Simulation summary

aqueous conversion of [La(OH)(H2O)7]²⁺ (dodecahedral, singlet) to [La(OH)(H2O)5]²⁺ (octahedral, singlet), equation balanced using liquid H2O / ωB97M-V/SMD//B3LYP-D4 with no outer waters (remark: not checked against measurements) / standard Gibbs energy change at 25 °C 10.3 kJ/mol
β-Si3N4(0001) with 6.0 NH2 and 6.0 NH per nm², band of the scissor of NH2 bonded to Si (one mode per cell) at the reacting site before the step N-HfCl3* + NH3 → N-HfCl2(NH2)* + HCl (earlier: HfCl4 binds at N-H and loses Cl as HCl), 1.5 nm² cell / rev-vdW-DF2 (remark: not checked against measurements) / infrared intensity (per cell, field normal to the surface) 18 km/mol